At the r2SCAN with HSE06 band edges level, Ga on Ag's site in alpha-AgGaO2 [R-3m] (remark: further charges may be stable) shows a double donor level (+2/+1) above E_v of 0.88 eV, a double donor level (+2/+1) below E_c of 1.14 eV, a donor level (+1/0) above E_v of 1.12 eV and a donor level (+1/0) below E_c of 0.90 eV.

According to r2SCAN+rVV10 with HSE06 band edges, a native tellurium interstitial (Te_i) in Zn3CdTe4 [P-43m] (at the chemical potential limit most favorable to the defect) has a formation energy with the Fermi level at midgap of 2.32 eV.